DFT results

LAK on r²SCAN geometries predicts that an In atom (bonded to 5 O and 1 H; to 6 O without the defect; 2.06 Å from the defect) at an O vacancy holding two H (charge 0; as two H on metals; the missing O was bonded to 4 In; nearest metals In at 2.2 Å, In at 2.3 Å, In at 2.4 Å, In at 2.8 Å and Zn at 3.0 Å) in amorphous indium gallium zinc oxide with an atomic ratio of In:Ga:Zn = 2:1:3 (remark: such values missed their lab check, which had only other elements; a learned potential made the glass) has a C_Q(¹¹⁵In) of -237 MHz. harmonic transition-state theory on r²SCAN+rVV10//rev-vdW-DF2 gives SiI2OH(ads) → SiIOH(ads) + I(ads) on tetragonal MoSi2(110) (Mo/Si termination) (remark: the same calculation in rev-vdW-DF2 missed its lab check on barriers) a log10 of the forward rate constant in s⁻¹ at 200 °C of 11.5, a log10 of the forward rate constant in s⁻¹ at 300 °C of 11.7, a log10 of the forward rate constant in s⁻¹ at 400 °C of 11.8 and a log10 of the reverse rate constant in s⁻¹ at 300 °C, per site at unit coverages of 12.1. HSE06 gives the W_C defect in diamond (C) (charge -1, spin 1/2, about D2d symmetry, nucleus: W with 12 C at 1.86 to 2.60 Å, part of the defect and with the most spin) (remark: transition-metal guests' couplings missed their lab check; the orbital term is left out, and may be large; the isotropic part lacks core polarization; in a test radical the isotropic part was over 25% off the all-electron value) an axial part b of the tungsten-183 hyperfine interaction (A∥ = a_iso + 2b) of 22.2 MHz. PBEsol gives the Co_4 cluster supported on bare rutile TiO2(110) (best structure from the search, no reaction with the substrate) (remark: the same calculation in r2SCAN+rVV10 missed its lab check; depends on the slab's thickness) an energy per atom above the bulk-metal reference of 1.93 eV and an average binding energy per atom of the supported cluster, free-atom reference (positive = bound) of 3.89 eV. transition-state theory on HSE06-D3(BJ)//r²SCAN+rVV10 gives the reaction N-Ta(NtBu)(NEt2)2* + N2H4 → N-Ta(NtBu)(NEt2)(NHNH2)* + HNEt2 (co-reactant's ligand exchange; following N-H* + Ta(NtBu)(NEt2)3 → N-Ta(NtBu)(NEt2)2* + HNEt2; the grafted Ta is bonded to one NH of the surface) on β-phase Si3N4(0001) at coverages of 6.0 NH2 nm⁻² and 6.0 NH nm⁻² (1.50 nm² surface cell) (remark: r2SCAN+rVV10 missed its lab check on barriers; a higher saddle may lie on the way) a log10 surface reaction rate constant (s⁻¹, from the adsorbed state, 300 °C) of 3.2 and a log10 surface reaction rate constant (s⁻¹, from the adsorbed state, 400 °C) of 4.4. r²SCAN+rVV10 predicts that the band of the Ge-H stretch of GeH bonded to three Si (2 modes per cell) at the reacting site before the step H* + H* → H2(g) (at two top atoms that face each other across a trough (Ge-H and Ge-H)) on H-covered Si(110) (1.3 nm² cell) has a harmonic freq. (intensity-weighted avg.) of 2060 1/cm, an anharmonic frequency (Morse estimate) of 1980 1/cm and a harmonic wavenumber after deuteration (H → D) of 1466 1/cm. DD-PBE0 on HSE06 geometries gives a nearest-neighbor S_O–Na_i pair in alpha-quartz SiO2 (P3221, trigonal) (charge 0, spin 1/2, about C1 symmetry, nucleus: O with 2 Si at 1.61 Å, 3.63 Å from the atom with the most spin) a ¹⁷O isotropic hyperfine coupling constant of -7.54 MHz, an A_dip(¹⁷O) (A∥ = A_iso + 2A_dip) of -1.27 MHz, an oxygen-17 quadrupole coupling constant (QCC) of -5.45 MHz and a net unpaired spin inside the atomic Voronoi polyhedron of 0.024 electrons. transition-state theory on r²SCAN+rVV10 gives a single Sn adatom at a B step (with a triangular microfacet) of Zn(0001) (remark: this method missed its lab check on barriers) a Γ_edge per path for hops along the step foot at 25 °C of 2.3e+09 s⁻¹, a Γ_edge per path for hops along the step foot at 100 °C of 8.3e+09 s⁻¹ and a Γ_edge per path for hops along the step foot at 250 °C of 3.6e+10 s⁻¹. r²SCAN+rVV10 on r²SCAN geometries gives manganese interstitial in hydrogenated silicon nitride glass (SiN:H), 20 at.% hydrogen (q = +1, E_F = E_g/2 above the VBM, average of the lowest-energy sites of all cells) (remark: not checked against measurements; the glass is a bond-switching model; charge or spin leaves the guest in some cells; the guest binds to a flaw of the glass in some cells) a solution energy with bulk manganese as the reference state of 1.19 eV and a solution energy relative to a free Mn atom of -2.27 eV. r2SCAN predicts that Cl migration by the interstitial mechanism in Pd2Si (P-62m) (on the way Cl takes a site of Pd and pushes that atom out, at the highest saddle for diffusion in three dimensions, Cl next to 1 Si and 4 Pd, host Si/Pd displaced off the lattice sites) has a q_Bader(Cl) of -0.66 e and a V_Bader(Cl) of 17.0 Å^3. r2SCAN predicts that an O atom (bonded to 1 In, 1 Ga and 2 Zn; 3.51 Å from the defect) at interstitial H (charge -1; as a hydroxyl; nearest metals Zn at 2.4 Å, Zn at 2.6 Å, Ga at 2.7 Å, In at 2.7 Å and In at 3.0 Å) in amorphous indium gallium zinc oxide with an atomic ratio of In:Ga:Zn = 3:2:1 (remark: such values missed their lab check; a learned potential made the glass; metals trap two of the electrons, and in HSE06 such forms are almost never as stable as charge +1; includes a lasting rearrangement of the glass) has a ¹⁷O QCC (C_Q) of -3.68 MHz and an asymmetry parameter η of the electric field gradient tensor of 0.31. optB88-vdW//rev-vdW-DF2 predicts that the H-transfer step from adsorbed CHCCCHCHO to the Ir(100) surface, CHCCCHCHO* → CHCCCHCO* + H* (remark: the same calculation in rev-vdW-DF2 missed its lab check) has a barrier height from the adsorbed reactant to the transition state of 0.65 eV.